First-principles data

According to r2SCAN+rVV10, the band of the bend of OH bonded to two Al (the 2nd highest in wavenumber of 3 such; one mode per cell) at the reacting site before the step O-H* + MoF6 → O-MoF5* + HF on hydroxylated α-Al2O3(0001), with 15.3 bridging OH per nm² (1.4 nm² cell) (remark: such values missed their lab check in r2SCAN+rVV10; less sure, as it couples to atoms that were held) has a harmonic wavenumber of 811 cm-1 and a harmonic wavenumber with D in place of H of 640 cm-1.

At the LAK on r2SCAN geometries level, an O atom (bonded to 1 In and 3 Zn; to 1 Ga and 3 Zn without the defect; 3.41 Å from the defect) at interstitial H (charge -1; as a hydroxyl; nearest metals Ga at 2.2 Å, Zn at 2.3 Å, Ga at 2.7 Å, Ga at 2.7 Å and In at 3.0 Å) in amorphous InGaZnO4 (remark: such values missed their lab check; a learned potential made the glass; metals trap two of the electrons, and in HSE06 such forms are almost never as stable as charge +1) shows a quadrupole coupling C_Q of ¹⁷O of -2.70 MHz.